Calculated properties

Formula & Space group & System & Functional & Static permittivity \\
\hline
SiP2O7 & P63/m & -1% biaxial strain in the (0001) plane & GGA-PBEsol & 6.0 \\